PdCu3Be2 (#123)
functional: r2SCAN
volume per atom: 10.8 A^3/atom

La2CF (#166)
functional: PBEsol
line resistivity at 8 nm linewidth and 300 K (square cross-section): 44.2 uOhm cm

Y2Rh3Ge (#166)
functional: r2SCAN
ΔH_f: -0.93 eV/atom

Cu2P2SeS (#4)
functional: r2SCAN
electronic contribution to the dielectric constant from r2SCAN: 13.73

AgP6I (#2)
functional: r2SCAN
electron effective mass m*: 0.39 m_0

Mn2Co3B4 (Immm)
functional: a learned potential, at 300 K with vibrations, on a structure that the potential relaxed and DFT didn't
vibrationally corrected equilibrium volume at 300 K (machine learning interatomic potential): 8.87 A^3/atom

Sr4PtO6 (#167), element: Sr
functional: r2SCAN, harmonic
r2SCAN wavenumber of the lowest Γ-point optical phonon (negative when imaginary): 82 cm^-1
r2SCAN frequency of the highest-lying Γ phonon before the LO-TO correction: 564 cm^-1
lowest cell-doubling phonon frequency (r2SCAN, negative if imaginary): 58 cm^-1
r2SCAN imaginary soft-mode frequency (most negative value, 0 if none): 0 cm^-1
maximum phonon frequency (r2SCAN): 579 cm^-1
centre of gravity of the r²SCAN vibrational density of states: 279 cm^-1

scandium aluminate (#160)
functional: r2SCAN
density ρ: 3.84 g/cm^3
E_compound − E_competing phases: 49 meV/atom
atomisation energy per atom: 6.76 eV/atom
measured: ScAlO3 (perovskite, Pnma): density 4.28 g/cm³

beta-Li3TaO4 (C2/c)
functional: r2SCAN
electronic dielectric constant: 3.57
frequency of the lowest-lying optic mode at the zone centre: 100 cm^-1
highest zone-centre vibrational frequency including the LO shift: 831 cm^-1

Mg3ZrN2 (#164)
functional: r2SCAN
ΔH_f: -1.02 eV/atom

TaPd (#129)
functional: r2SCAN
density ρ: 14.56 g/cm^3
E_compound − E_competing phases: -10 meV/atom
atomisation energy per atom: 6.40 eV/atom
total DOS at the Fermi energy: 0.48 per eV per atom

SnBH3S (#156)
functional: r2SCAN+rVV10
volume per atom: 14.1 A^3/atom